DFT results

With r2SCAN, we obtain for tetragonal Co$_{3}$B (tricobalt boride) (I-4, tetragonal) a bulk modulus B$_{0}$ of 251 GPa. With r2SCAN, we obtain for orthorhombic O$_{5}$SSi (P2$_{1}$2$_{1}$2$_{1}$, orthorhombic) a net magnetization of 0.0 μB per atom.